## Nb₂PbO₆ [R3, #146]
GGA-PBEsol results
remark: doubtful
me*: 3.89 m_0

## Sn₃MgO₄ [Cm, #8]
GGA-PBE results
me*: 0.65 m_0

## ordered Ge₁.₅Si₁.₅N₄ [P31c, #159], +3% (0001) biaxial strain, out-of-plane dimension fixed
GLLB-SC results
me*: 0.35 m_0

## Sr3VMnO8 [R3m], +3% biaxial strain in the (0001) plane
TPSS results
me*: 1.90 m_0